DFT results

RPBE//r2SCAN+rVV10 gives the reaction O-Sb(OEt)2* + Te(SiMe3)2 → O-Sb(OEt)(Te(SiMe3))* + SiMe3(OEt) (ligand swap with a co-reactant; following O-H* + Sb(OEt)3 → O-Sb(OEt)2* + EtOH; the grafted Sb is bonded to one O of the surface) on hydroxylated (101) surface of α-cristobalite SiO2, 4.9 OH nm⁻², all single silanols (A = 1.63 nm² per surface cell) (remark: not checked against measurements) an activation energy from the adsorbed state of 1.27 eV, an apparent activation energy (TS relative to the separated reactants) of 1.68 eV and a reverse activation barrier measured from the adsorbed final state of 0.87 eV.